Crystal & Space group & System & Method & Electronic density of states near the Fermi level (within about 0.4 eV) [states/eV per atom] \\
\hline
hexagonal CuSb$_{3}$Ti$_{5}$ & P6$_{3}$/mcm, #193 & Nb$_{Ti}$ center (8-fold site), 1/20 substitution & PBEsol & 0.720 \\
orthorhombic ordered BaLaSb$_{0.5}$As$_{0.5}$ & Cmcm, #63 & - & WC & 1.071 \\